- gas-phase reaction CH3C(CH3)C(CH3)CH3 → dmbd + H2, dmbd: 2,3-dimethylbutadiene: PBE0-D3(BJ) (remark: not checked against measurements) ΔrH(298 K) 128.9 kJ mol⁻¹, reaction entropy ΔS at T = 298 K and p = 1 bar 103 J/(mol K)
- bare C54-phase TiSi2(001), reacted SiH2(NHtBu)2 (split into C8H21N2Si (on Si and Ti) and H (on Si)), areal coverage of 0.64 per square nanometer: r2SCAN on r2SCAN+rVV10 geometries (remark: the thin slab distorts; the surface is metastable, as it has a lower form; other products may be lower) adsorbate-modified work function 3.03 eV
- amorphous SiOCN with 11% H (modelled as Si40O40N18C10H14), one Kr atom, at one cell's lowest site, centred 2.87 Å from the nearest atom of the undisturbed glass, closest contact Kr to H 2.81 Å: PBE0-D3(BJ) on r2SCAN+rVV10 geometries (remark: not checked against measurements; the glass is a bond-switching model) solution energy (relative to the free gas, negative if bound) -0.37 eV
- H absorbed interstitially just beneath the NiSi(111) surface with Ni/Si termination, axes b < a < c, 1.3 H atoms/nm², most stable site 2.15 to 4.3 Å deep: rev-vdW-DF2 (remark: this method missed its lab check on pure metals) incorporation energy of H with μ_H = ½ E(H2) (gas-phase molecule, negative if exothermic) 0.85 eV, ΔE vs. H(ads) 1.48 eV
- CaCu5-type Cu5La: r2SCAN+SOC + Boltzmann transport (remark: the same calculation in r2SCAN missed its lab check; the phonons aren't converged) EMFP at 295 K, ∥ a (ρλ product / phonon-limited resistivity) 4.08 nm, EMFP at 295 K, ∥ c (ρλ product / phonon-limited resistivity) 4.39 nm, λe along a (current-weighted, T = 295 K) 4.97 nm, current-weighted electron mean free path along the c axis at 295 K 4.89 nm
- amorphous In-Ga-Zn oxide (In:Ga:Zn = 10:1:1), In atom (bonded to 6 O; 3.96 Å from the defect) at an O vacancy holding one H (charge +1; as H on metal; the missing O was bonded to 3 In; nearest metals In at 1.9 Å, In at 2.2 Å, In at 2.8 Å, In at 3.3 Å and In at 3.6 Å): DFT-r2SCAN (remark: such values missed their lab check, which had only other elements; a learned potential made the glass) quadrupole coupling constant C_Q of ¹¹⁵In 164 MHz, quadrupole asymmetry parameter η 0.62
- wurtzite AlN with Ca on 16.7% of the cation sites and Zr on 16.7% of the cation sites, (0001) film at +1% biaxial strain, one quasi-random Al32Ca8Zr8N48 cell: r2SCAN+rVV10 (remark: this method missed its lab check) high-frequency dielectric constant perpendicular to the c axis 5.12, optical dielectric constant along the c-axis 5.28
- amorphous In-Zn-O with In:Zn = 2:1, O atom (bonded to 3 In and 1 Zn; to 2 In and 2 Zn without the defect; 2.52 Å from the defect) at an O vacancy holding one H (charge -1; as H on metal; the missing O was bonded to 3 In and 1 Zn; nearest metals In at 1.8 Å, In at 2.0 Å, Zn at 2.1 Å, In at 3.2 Å and In at 3.4 Å): DFT-r2SCAN (remark: such values missed their lab check; a learned potential made the glass; it may ionize in a larger cell; metals trap two of the electrons, and in HSE06 such forms are almost never as stable as charge +1; includes a lasting rearrangement of the glass) C_Q(¹⁷O) 2.91 MHz, quadrupole asymmetry parameter η 0.19
- antiparallel 2L PtS2 at the AbC AcB → AbC BaC sliding midpoint, under -4% biaxial strain, stacking listed bottom to top, anions in uppercase: DFT (LDA) (remark: not checked against measurements) stacking energy ΔE_stack relative to the AbC AcB registry 23.24 meV per unit cell, interlayer gap Δz between the interfacial atomic planes 2.938 Å
- loss of one H atom from adsorbed NH3 to the N/Ti-terminated TiN(100) surface, leaving NH2* and H*: harmonic transition-state theory on RPBE//rev-vdW-DF2 log10 k_fwd (s⁻¹) at 200 °C 1.9, log10 k_fwd (s⁻¹) at 300 °C 3.7, log10 k_fwd (s⁻¹) at 400 °C 4.9, log10 of the reverse rate coefficient in s⁻¹ per surface site at 300 °C, for unit coverages of the reacting species 8.1, log₁₀ of the surface reaction probability per collision from the gas phase at 300 °C -9.0
- Zn/Hf co-substituted wurtzite Al0.75Sc0.25N with cation-site fractions of 4.17% Zn and 4.17% Hf, zero external stress, random alloy modelled by one Al32Sc12Hf2Zn2N48 SQS: DFT-HSE06 (remark: the same calculation in r2SCAN+rVV10 missed its lab check) high-frequency dielectric constant perpendicular to the c axis 4.76, optical dielectric constant along the c-axis 4.98
- Ca/Hf co-substituted wurtzite AlN with cation-site fractions of 25% Ca and 25% Hf, stress-free, one Al24Ca12Hf12N48 SQS, most favourable unconstrained ferroelectric reversal path identified in a cell of 48 f.u.: DFT-r2SCAN (remark: not checked against measurements) polarization switching barrier 35.3 meV per formula unit
- an adatom of O on free-standing monolayer 2H-WTe2: r2SCAN+rVV10 (remark: the same atoms are lower as another defect; not checked against measurements) binding energy of the free neutral atom to the sheet (positive if bound) 2.76 eV
- dissociation of adsorbed CHCH2CCCHCHC into adsorbed CHCHCCCHCHC and H on Ir(211): r2SCAN+rVV10//rev-vdW-DF2 (remark: not checked against measurements) reaction energy with each species adsorbed separately -0.43 eV
- reaction Mo(CH3NCH2)(N(CH3)2)3* → Mo(N(CH3)2)3* + CH3NCH2* on Mo(111): rev-vdW-DF2 (remark: this method puts whole depositions too far uphill) reaction energy with each species adsorbed separately -2.35 eV
- orthorhombic (Pca2_1) Hf0.5Zr0.5O2(001) ferroelectric capacitor with N-terminated WN(0001) electrodes at zero bias, 8 cation planes thick, ordered alloy, NiAs-type WN strained to fit the film, abrupt single-domain model, polarization counted from cubic fluorite, planes counted from the interface that the polarization points away from: r2SCAN+rVV10 (remark: not checked against measurements; the electrode is strained by up to 7.2%; the relaxation didn't fully converge; an electrode reconstructed) electronic density of states D(EF) in cation layer 1 0.013 per eV per cation, electronic density of states D(EF) in cation layer 2 0.00036 per eV per cation, electronic density of states D(EF) in cation layer 3 2.3e-05 per eV per cation, electronic density of states D(EF) in cation layer 4 2.1e-06 per eV per cation, electronic density of states D(EF) in cation layer 5 7.4e-06 per eV per cation, electronic density of states D(EF) in cation layer 6 9.7e-05 per eV per cation
- amorphous multicomponent oxide with In, Ga and Zn cations in a mole ratio of 2:1:2, In atom (bonded to 6 O; 3.87 Å from the defect) at interstitial H (charge -1; as H on metal; nearest metals Zn at 1.6 Å, In at 2.0 Å, Zn at 2.8 Å, Zn at 3.5 Å and Zn at 3.6 Å): HSE06 on r2SCAN geometries (remark: such values missed their lab check, which had only other elements; a learned potential made the glass; usually not the lowest form at this charge) quadrupole coupling constant C_Q of ¹¹⁵In -131 MHz
- wurtzite gallium nitride (P6_3mc), V_N-Sc_Ga complex, overall spin moment 0 μB when the defect charge is +3, 1 μB when it is +2, metastable arrangement when it is +3: DFT-r2SCAN (remark: the pair isn't bound at some charges; one charge would lose its carrier to a band; such values missed their lab check) relaxation energy in charge state +3, from the equilibrium geometry of charge state +2 0.53 eV, dimensionless Huang–Rhys coupling constant S for the defect relaxing in charge state +3 from its charge +2 geometry 23, energy of the effective phonon mode at charge +3, 1D configuration coordinate for the +3/+2 transition 18 meV, relaxation energy in charge state +2, from the equilibrium geometry of charge state +3 0.69 eV, dimensionless Huang–Rhys coupling constant S for the defect relaxing in charge state +2 from its charge +3 geometry 28, energy of the effective phonon mode at charge +2, 1D configuration coordinate for the +3/+2 transition 21 meV
- wurtzite AlN with P replacing N at the 180° domain wall on (21-30), kinked IDB*, kink spacing 2½ cells, migrating by kink motion, charge state 0, one defect per 82 Å² of wall: r2SCAN on r2SCAN+rVV10 geometries (remark: not checked against measurements) absolute energy difference between the two domains 0.000 eV
- gas-phase reaction Mo(OEt)5 → MoH(OEt)4 + MeCHO: transition-state theory on PBE0-D3(BJ) (remark: not checked against measurements) log10 k_uni (s⁻¹) in the high-pressure limit at 200 °C -6.6, log10 k_uni (s⁻¹) in the high-pressure limit at 300 °C -3.1, log10 k_uni (s⁻¹) in the high-pressure limit at 400 °C -0.6
- tetragonal P4mm PbTiO3(001) ferroelectric capacitor with Pd(001) electrodes under short-circuit boundary conditions, 16 cation planes thick, ending in TiO2 below and PbO above, fcc Pd strained to fit the film, abrupt single-domain model, polarized toward the top interface: RPBE on r2SCAN+rVV10 geometries (remark: not checked against measurements) out-of-plane internal field E_int in the film (positive if parallel to the polarization) -1.5 MV/cm
- dissociative ionization of gaseous SiF(NH2) into Si(NH2) + F⁺ + 2 e⁻ by electron impact: PBE0-D3(BJ)//ωB97X-D3(BJ) (remark: not checked against measurements) minimum energy thermochemically required for the reaction at 0 K 23.54 eV
- aqueous equilibrium [VO(OH)3] + H3PO4 + H2O ⇌ [VO2(H2PO4)(H2O)3], ligand, in any protonation state: phosphate: ωB97M-V/SMD//B3LYP-D4 with 12 explicit outer waters plus a DLPNO-CCSD(T) correction found without them (remark: not checked against measurements, and ωB97M-V/SMD's mean absolute error on binding constants is 1.8 log units; a large T1 diagnostic) log10(Keq) at T = 25 °C 8.3
- InGaZnO4 (P2/m), S on O's site, Ga and Zn ordered in rows, charge +1, spin 1/2, on the O site with 2 Ga and 2 Zn at a mean 2.03 Å, about Cs symmetry, nucleus: O with 1 Ga at 1.87 Å and 2 Zn at 1.99 to 2.00 Å, 2.78 Å from the atom with the most spin, mean of 2 alike: DD-PBE0 on HSE06 geometries (remark: this charge is never the stable one) isotropic ¹⁷O hyperfine constant A_iso -29.3 MHz, ¹⁷O anisotropic hfi parameter (A∥ − a)/2 -15.7 MHz, CQ(¹⁷O) 3.57 MHz, atomic spin population (Voronoi partitioning) 0.092 electrons